Computed values

r²SCAN+rVV10 gives ZrRuI6 (P31m, trigonal) (temperature: 600 K) a cubic force at classical thermal amplitudes (% of harmonic) of 28, a four-phonon share of heat-carrying phonon scattering in per cent of 29 and a coherence contribution to lattice thermal conductivity in percent of 10.